First-principles data

When tetragonal CrGa<sub>2</sub>Nb<sub>5</sub> (space group #115) is calculated with vdW-DF (remark: doubtful: it includes the strain energy of another functional's geometry), the Cr<sub>3</sub>Ga–Nb<sub>3</sub>Ga mixing energy (Pm-3n endmembers as reference) is 29.03 meV/atom.